Formula & Space group & System & Functional & Remark & Effective activation energy at 300 °C of diffusion by the Y vacancy, formation plus migration (in the basal plane) [eV] & Effective activation energy at 300 °C of diffusion by the divacancy, formation plus migration (in the basal plane) [eV] & Effective activation energy at 300 °C of diffusion by the Y interstitial, formation plus migration (in the basal plane) [eV] \\
\hline
hexagonal Al$_{3}$Y & P6$_{3}$/mmc & 0.2 at% Y above stoichiometry & PBEsol + dilute-defect thermodynamics & the same calculation in r2SCAN missed its lab check on diffusion in compounds; a lower path may exist & 7.20 & 6.97 & 4.45 \\